DFT results

We ran r²SCAN+U on orthorhombic Pt₂CuSrO₆ [Cmmm] and found that its enthalpy of formation is -1.26 eV/atom. When monoclinic Ni₄Si₃P [Pm] (spin-orbit: if heavy) is calculated with r2SCAN, the phonon-limited resistivity at 300 K along the most conductive direction (r2SCAN, with any spin-orbit correction) is 15.05 micro-ohm cm, the resistivity along the most resistive direction divided by that along the least resistive (r²SCAN, any spin-orbit correction included) is 1.35, the electrical resistivity due to phonon scattering at 77 K in the Ziman approximation, using r2SCAN with any correction for spin-orbit interaction is 1.92 micro-ohm cm, the relative increase in electron-phonon resistivity with temperature at 300 K in r²SCAN (spin-orbit correction included, if any) is 0.390 % per K, the Drude momentum relaxation time of electrons at 300 K in r2SCAN, with any spin-orbit coupling correction included is 12.6 fs and the bare plasma frequency from the r2SCAN functional, after any correction for spin-orbit effects is 4.76 eV. We ran r2SCAN on monoclinic OsSi₂S₂ [P2₁/c] (temperature: 300) and found that its lattice contribution to the thermal conductivity at 300 K, maximized over direction (Boltzmann equation, r2SCAN functional) is 29.10 W/mK, its mean κ_lat at 300 K with no phonon–isotope scattering (r2SCAN phonon BTE) is 26.81 W/mK, its four-phonon contribution to the total scattering rate of heat-carrying phonons at 300 K (BTE, r2SCAN) is 2.0 %, its r2SCAN BTE mean free path Λ50 at 50% thermal conductivity accumulation at 300 K is 195.1 nm, its r2SCAN phonon thermal conductivity in the a direction at 300 K from Boltzmann transport theory is 27.20 W/mK and its κ_lat,b (300 K, BTE, r2SCAN) is 29.10 W/mK. We ran r2SCAN on orthorhombic Si₆As [Pnma] and found that its volume per atom is 20.3 Å³ per atom. We ran r²SCAN, from the elastic constants on tetragonal GaLiGe₂N₄ [I4̄2m] and found that its vL (polycrystal) is 7.64 km s⁻¹, its polycrystalline transverse sound velocity is 4.43 km s⁻¹ and its elastic Debye temperature is 650 K. When rhombohedral IrReY₂BaH₁₂ [R3m] is calculated with r2SCAN, the B0 is 59 GPa. We ran r2SCAN on Pb8NiSi6O21 [R-3c] and found that its modulus of rigidity (G) is 34 GPa and its Young's modulus E is 83 GPa. We ran r2SCAN on orthorhombic SrNa₂N₆ [Immm] (remark: the magnetic order is undecided) and found that its maximum local magnetic moment is 0.12 μ_B, its Js is 0.07 T and its magnitude of the spin polarization at the Fermi level is 11 %. We ran r2SCAN on Rb2PtC2 [P4122] (temperature: 300) and found that its c-axis lattice thermal conductivity at 300 K from the Boltzmann transport equation with r2SCAN is 0.74 W/mK. When rhombohedral Bi₂OF₄ [R3̄m] is calculated with HSE06+D3, the enthalpy of formation is -2.09 eV/atom. When rhombohedral MnCdBi₂O₆ [R3] is calculated with r²SCAN+U (remark: the magnetic order is undecided), the net spin moment is 0.30 μ_B/atom. When orthorhombic Ta₃Ag₅F₂₀ [Cmm2] is calculated with HSE06, the calculated lowest direct bandgap is 4.32 eV, the ρ is 5.43 g/cc and the energy above the convex hull of competing phases is 62 meV per atom. We ran r2SCAN on tetragonal SnInO₂ [I4mm] and found that its enthalpy of formation is -1.20 eV/atom. We ran r2SCAN on rhombohedral Zr₃Li₂N₄ [R3̄m] (spin-orbit: if heavy) and found that its Allen-Dynes logarithmic average frequency ωln (r2SCAN, any SOC correction included) is 24.8 meV, its clean-limit London penetration depth (r2SCAN, with any spin-orbit correction) is 67 nm, its coherence length ξ of the defect-free superconductor from r2SCAN, with any correction for spin-orbit interaction is 20 nm, its relative width of the superconducting gap distribution on the Fermi surface in r2SCAN, with any spin-orbit coupling correction is 48 % and its product λ⟨ω²⟩ of EPC constant and mean square phonon frequency in r2SCAN, with any SOC correction is 1260 meV². We ran the bands' velocities (r²SCAN, with PBEsol's spin-orbit correction) on rhombohedral Cu₂LuCa₂Si₂S [R3̄m] (spin-orbit: if heavy) and found that its bare plasma frequency from the r2SCAN functional, after any correction for spin-orbit effects is 3.35 eV. We ran r2SCAN on Ge3O3N2 [Cmc21] and found that its enthalpy of formation is -0.92 eV/atom.